Computed values

HSEsol predicts that BaLuTe2F (No. 123) has a calculated lowest direct bandgap of 1.518 eV.

DFT (r2SCAN) predicts that WCo3 (No. 187) (remark: doubtful) has an orbital moment of the most magnetic element of 0.114 μB.